Task: estimate the r2SCAN result for the lanthanum tungsten carbide La<sub>3</sub>WC<sub>3</sub> (Cmcm).
Answer: number of electrons in occupied 5d states per La atom 1.9, number of electrons in occupied 4f states per La atom 0.2, lanthanum 4f band centre (filled states only, Fermi level at zero) -2.06 eV, number of electrons in occupied 5d states per W atom 4.6, number of electrons in occupied 2p states per C atom 3.2 and carbon 2p band centre (filled states only, Fermi level at zero) -2.37 eV

Q: What does r2SCAN give for intermetallic Sc<sub>2</sub>FeNiGa<sub>4</sub> (Amm2)?
A: The number of electrons in occupied 3d states per Sc atom is 1.9, the scandium 3d band centre (filled states only, Fermi level at zero) is -1.96 eV, the number of electrons in occupied 3d states per Fe atom is 6.8, the iron 3d band centre (filled states only, Fermi level at zero) is -2.40 eV, the number of electrons in occupied 3d states per Ni atom is 8.9 and the nickel 3d band centre (filled states only, Fermi level at zero) is -2.03 eV.

Task: estimate the r2SCAN result for the palladium gold arsenide Pd<sub>2</sub>AuAs (Cmcm).
Answer: number of electrons in occupied 4p states per As atom 3.4 and arsenic 4p band centre (filled states only, Fermi level at zero) -5.04 eV

Q: What does r2SCAN give for Sc<sub>6</sub>As<sub>3</sub>TeS<sub>2</sub> (C2/m)?
A: The number of electrons in occupied 5s states per Te atom is 1.7, the tellurium 5s band centre (filled states only, Fermi level at zero) is -12.84 eV, the number of electrons in occupied 5p states per Te atom is 4.6, the tellurium 5p band centre (filled states only, Fermi level at zero) is -4.38 eV, the number of electrons in occupied 3p states per S atom is 4.9 and the sulfur 3p band centre (filled states only, Fermi level at zero) is -5.20 eV.

Task: estimate the r2SCAN result for intermetallic Ti<sub>6</sub>AuIn (Pm-3).
Answer: number of electrons in occupied 5p states per In atom 2.8 and indium 5p band centre (filled states only, Fermi level at zero) -2.46 eV

Q: What does r2SCAN+U give for Li2CrF6 (P21/c)?
A: The number of electrons in occupied 3d states per Cr atom is 3.6, the occupied Cr 3d band center relative to the valence band maximum is -3.29 eV, the number of electrons in occupied 2p states per F atom is 5.6 and the occupied F 2p band center relative to the valence band maximum is -3.02 eV.

Task: estimate the r2SCAN result for La3Pt2Cu4 (C2/m).
Answer: number of electrons in occupied 5d states per La atom 2.2, lanthanum 5d band centre (filled states only, Fermi level at zero) -2.69 eV, number of electrons in occupied 4f states per La atom 0.2, lanthanum 4f band centre (filled states only, Fermi level at zero) -2.35 eV, number of electrons in occupied 5d states per Pt atom 9.1 and platinum 5d band centre (filled states only, Fermi level at zero) -3.41 eV

Q: What does r2SCAN give for intermetallic Fe<sub>2</sub>CoPt<sub>2</sub> (C2/m)?
A: The number of electrons in occupied 3d states per Fe atom is 6.5, the iron 3d band centre (filled states only, Fermi level at zero) is -3.33 eV, the number of electrons in occupied 3d states per Co atom is 7.7, the cobalt 3d band centre (filled states only, Fermi level at zero) is -2.40 eV, the number of electrons in occupied 5d states per Pt atom is 9.0 and the platinum 5d band centre (filled states only, Fermi level at zero) is -3.82 eV.